Calculated properties

With DFT-r2SCAN, we obtain for La3FeSb (P4mm) an average volume per atom of 28.8 Å3/atom.